According to DFT (r2SCAN), In6Ga4AsP5Sb4 (C2) has an average distance d_avg from As to the 4 nearest atoms of 2.634 angstrom and an average distance d_avg from P to the 4 nearest atoms of 2.530 angstrom.